Crystal, Symmetry, Functional, Energy of mixing from FeCoB and MnCoB in the Fmmm structure [meV/atom]
MnFeCo2B2, Fmm2, PET-OMat-S (machine-learned potential), 15.84